Computed values

formula	symmetry	case	theory	unpaired electron count at charge +1	unpaired electron count at charge 0	unpaired electron count at charge -1
AgMgGaF$_{6}$	P$\bar{3}$1c	Ga$_{Mg}$	r²SCAN with HSE06 band edges	0.00	1	0.00